{"compound": "Sr2CuZnO4", "space_group": "P4/mmm", "system": "+1% biaxial strain in the (001) plane", "method": "r2SCAN+D4", "density of states N(E) averaged over approximately EF ± 0.2 eV [states/eV per atom]": 0.088, "E(ε) − E(0) [meV atom⁻¹]": 2.099, "average of the two in-plane principal stresses (tension taken as positive) [GPa]": 2.099}
{"compound": "TaSi2", "space_group": "Fddd", "system": "shear strain of +2.25% between the [100] and [001] directions", "method": "DFT-PBEsol", "density of states N(E) averaged over approximately EF ± 0.2 eV [states/eV per atom]": 0.306, "E(ε) − E(0) [meV atom⁻¹]": 3.130, "shear stress component [GPa]": 3.091}
{"compound": "IrB2", "space_group": "Pmmn", "method": "DFT-PBEsol", "density of states N(E) averaged over approximately EF ± 0.2 eV [states/eV per atom]": 0.268, "direction-averaged ωp [eV]": 5.434, "(ρλ)_avg over directions [10⁻¹⁶ Ω m²]": 11.04}
{"compound": "LaYC4", "space_group": "Cmmm", "method": "WC", "density of states N(E) averaged over approximately EF ± 0.2 eV [states/eV per atom]": 0.294}
{"compound": "CdNbPt2", "space_group": "P4/mmm", "method": "DFT-HSE06", "density of states N(E) averaged over approximately EF ± 0.2 eV [states/eV per atom]": 0.291, "average vF [10⁵ m/s]": 8.054}
{"compound": "Mg2ScPd2", "space_group": "C2/m", "method": "DFT-HSE06", "density of states N(E) averaged over approximately EF ± 0.2 eV [states/eV per atom]": 0.326}
{"compound": "Hf4PtCu", "space_group": "P4/mmm", "method": "TM", "density of states N(E) averaged over approximately EF ± 0.2 eV [states/eV per atom]": 0.590}
{"compound": "Ti3Cr2", "space_group": "R-3m", "system": "on the lattice of Ti3Mo2", "method": "BEEF-vdW", "density of states N(E) averaged over approximately EF ± 0.2 eV [states/eV per atom]": 1.078}
{"compound": "Hf3S4Te2", "space_group": "P-3m1", "method": "r2SCAN+rVV10", "density of states N(E) averaged over approximately EF ± 0.2 eV [states/eV per atom]": 0.194, "Hill-averaged shear modulus GH [GPa]": 22.44, "Hill Young's modulus EH [GPa]": 54.76, "second-order elastic constant C11 [GPa]": 114.2, "second-order elastic constant C12 [GPa]": 20.98, "second-order elastic constant C13 [GPa]": 8.97}
{"compound": "Er2ScInO", "space_group": "P4/mmm", "method": "HSEsol", "density of states N(E) averaged over approximately EF ± 0.2 eV [states/eV per atom]": 0.571, "electron spin polarization in an energy window around EF [%]": -2.85, "maximum local spin moment [μ_B]": 3.004}
{"compound": "TaVMoRu", "space_group": "P4mm", "system": "(100)-plane biaxial strain: +1%", "method": "r2SCAN+SOC", "density of states N(E) averaged over approximately EF ± 0.2 eV [states/eV per atom]": 0.386, "average vF [10⁵ m/s]": 3.795, "E(ε) − E(0) [meV atom⁻¹]": 4.802, "average of the two in-plane principal stresses (tension taken as positive) [GPa]": 4.964}
{"compound": "Zr2N", "space_group": "P-3m1", "method": "DFT (LDA)", "density of states N(E) averaged over approximately EF ± 0.2 eV [states/eV per atom]": 1.018, "average vF [10⁵ m/s]": 2.565}
{"compound": "Hf4PtPd", "space_group": "P4/mmm", "system": "-2.4% [001] uniaxial strain", "method": "DFT-r2SCAN", "density of states N(E) averaged over approximately EF ± 0.2 eV [states/eV per atom]": 0.500, "E(ε) − E(0) [meV atom⁻¹]": 3.379, "uniaxial normal stress (compression negative) [GPa]": -2.418}
{"compound": "Ti6O", "space_group": "P-31m", "system": "+1% uniaxial strain along [11-20]", "method": "HISS", "density of states N(E) averaged over approximately EF ± 0.2 eV [states/eV per atom]": 0.439, "E(ε) − E(0) [meV atom⁻¹]": 1.053, "uniaxial normal stress (compression negative) [GPa]": 2.204}
{"compound": "Y2AuZn", "space_group": "Pm", "method": "WC", "density of states N(E) averaged over approximately EF ± 0.2 eV [states/eV per atom]": 0.825, "average vF [10⁵ m/s]": 2.700}
{"compound": "Ti2MoNbC4", "space_group": "P4mm", "method": "OFR2", "density of states N(E) averaged over approximately EF ± 0.2 eV [states/eV per atom]": 0.366}
{"compound": "WMo2C3", "space_group": "Amm2", "method": "mBEEF", "density of states N(E) averaged over approximately EF ± 0.2 eV [states/eV per atom]": 0.182}
{"compound": "ordered IrGa0.75Al0.25", "space_group": "P4/mmm", "method": "DFT-r2SCAN", "density of states N(E) averaged over approximately EF ± 0.2 eV [states/eV per atom]": 0.344}
{"compound": "SrNiSiN", "space_group": "P4/nmm", "method": "HSEsol+SOC", "density of states N(E) averaged over approximately EF ± 0.2 eV [states/eV per atom]": 0.179}
{"compound": "CaCd5P4", "space_group": "P-3m1", "method": "DFT-PBEsol", "density of states N(E) averaged over approximately EF ± 0.2 eV [states/eV per atom]": 0.098}
{"compound": "Au7Sn", "space_group": "Fm-3m", "method": "DFT-r2SCAN", "density of states N(E) averaged over approximately EF ± 0.2 eV [states/eV per atom]": 0.276}
{"compound": "Ta3In", "space_group": "P4/mmm", "method": "DFT-r2SCAN", "density of states N(E) averaged over approximately EF ± 0.2 eV [states/eV per atom]": 0.515, "average vF [10⁵ m/s]": 4.206}
{"compound": "HfMoSi2C4", "space_group": "P3m1", "system": "+1% biaxial strain in the (0001) plane", "method": "DFT-HSE06", "remark": "doubtful: the average over energy may be far from the value at the Fermi level itself, and can even change the other way", "density of states N(E) averaged over approximately EF ± 0.2 eV [states/eV per atom]": 0.253}
{"compound": "L12 Ni3Ge", "space_group": "Pm-3m", "system": "-0.8% uniaxial strain along [111]", "method": "r2SCAN+rVV10", "density of states N(E) averaged over approximately EF ± 0.2 eV [states/eV per atom]": 0.573, "average vF [10⁵ m/s]": 1.533, "E(ε) − E(0) [meV atom⁻¹]": 0.706, "uniaxial normal stress (compression negative) [GPa]": -2.589}
{"compound": "ScZr2PdCu2Al3", "space_group": "Amm2", "method": "HSEsol", "density of states N(E) averaged over approximately EF ± 0.2 eV [states/eV per atom]": 0.466}
{"compound": "Cu2AgAu", "space_group": "P2/m", "system": "with the lattice vectors of Pd2AgAu", "method": "DFT-HSE06", "density of states N(E) averaged over approximately EF ± 0.2 eV [states/eV per atom]": 0.241, "average vF [10⁵ m/s]": 11.87}
{"compound": "AgPtNiZn", "space_group": "I-4m2", "method": "AM05", "density of states N(E) averaged over approximately EF ± 0.2 eV [states/eV per atom]": 0.619, "average vF [10⁵ m/s]": 4.861}
{"compound": "V8Rh", "space_group": "I4/mmm", "system": "+2.4% uniaxial strain along [001]", "method": "DFT (LDA)", "density of states N(E) averaged over approximately EF ± 0.2 eV [states/eV per atom]": 1.103}
{"compound": "Ni3SnN", "space_group": "Pm-3m", "system": "+3% biaxial strain in the (111) plane, other dimensions held", "method": "optB88-vdW", "density of states N(E) averaged over approximately EF ± 0.2 eV [states/eV per atom]": 0.934, "E(ε) − E(0) [meV atom⁻¹]": 24.04, "average of the two in-plane principal stresses (tension taken as positive) [GPa]": 9.036}
{"compound": "LaIrNi", "space_group": "Imma", "method": "DFT-PBEsol", "density of states N(E) averaged over approximately EF ± 0.2 eV [states/eV per atom]": 0.678, "Hill-averaged shear modulus GH [GPa]": 48.99, "Hill Young's modulus EH [GPa]": 133.0, "direction-averaged ωp [eV]": 3.486, "(ρλ)_avg over directions [10⁻¹⁶ Ω m²]": 14.35, "Poisson's ratio νH in the Hill approximation": 0.358}
{"compound": "Lu2NS", "space_group": "P63/mmc", "method": "r2SCAN-L", "density of states N(E) averaged over approximately EF ± 0.2 eV [states/eV per atom]": 0.327}
{"compound": "NbTi3Sb2P2", "space_group": "P3m1", "system": "+3% uniaxial strain along [0001], other dimensions held", "method": "r2SCAN+SOC", "density of states N(E) averaged over approximately EF ± 0.2 eV [states/eV per atom]": 0.440}